First-principles data

* aqueous conversion of [Ge(H2PO4)(OH)3(H2O)] (trigonal bipyramidal, singlet, ligand bound by 1 phosphoryl O, protonated at phosphoryl O ×2) to [Ge(H2PO4)(OH)3] (tetrahedral, singlet, ligand bound by 1 phosphoryl O, protonated at phosphoryl O ×2), balanced by liquid water; ligand, in any protonation state: phosphate: r²SCAN-D4/SMD//B3LYP-D4 with no outer waters (remark: not checked against measurements) standard ΔG at 25 °C 1.0 kJ mol⁻¹
* aqueous conversion of [Ca(C2H3O2)(H2O)6]⁺ (dodecahedral, singlet, ligand bound by 2 carboxyl O) to [Ca(C2H3O2)(H2O)5]⁺ (pentagonal bipyramidal, singlet, ligand bound by 2 carboxyl O), balanced by liquid water; ligand, in any protonation state: acetate: PBE0-D3(BJ)/SMD//B3LYP-D4 with no outer waters (remark: not checked against measurements) standard ΔG at 25 °C -7.5 kJ mol⁻¹
* aqueous conversion of [Zn(C2H8N2)(H2O)4]²⁺ (octahedral, singlet, ligand bound by 2 amine N) to [Zn(C2H8N2)(H2O)2]²⁺ (tetrahedral, singlet, ligand bound by 2 amine N), balanced by liquid water; ligand, in any protonation state: ethylenediamine: LC-ωPBE-D3(BJ)/SMD//B3LYP-D4 with no outer waters (remark: not checked against measurements) standard ΔG at 25 °C 2.7 kJ mol⁻¹